DFT results

formula  symmetry  measured  theory  spin moment of manganese [μ_B]
cubic perovskite TlMnCl3  Pm-3m  TlMnCl3 (phase not stated): ordered moment 4.7 μB (for Mn, 77 K)  optB86b-vdW  4.21
MnIrSn  F-43m  -  DFT-PBE  3.52